AgZn$_{2}$GaSe$_{4}$ (I$\bar{4}$2m), silver diffusion via vacancies, ion charge: 1, path: the easiest by HSE06 on a learned potential's paths => migration barrier 1.50 eV
α-KHF$_{2}$ (I4/mcm), potassium interstitial by r2SCAN with HSE06 band edges => transition level above valence band (+1/0) 9.18 eV, transition level below conduction band (+1/0) 0.22 eV
CuB(S0.625Se0.375)2 (I-42d, No. 122), random alloy by r²SCAN => volume 15 Å³/atom
SiSeS (C2/m), phosphorus-on-silicon substitution by r2SCAN+rVV10 with HSE06 band edges => transition level above valence band (+1/0) 1.52 eV, transition level below conduction band (+1/0) 1.62 eV, transition level above valence band (0/-1) 2.00 eV, transition level below conduction band (0/-1) 1.14 eV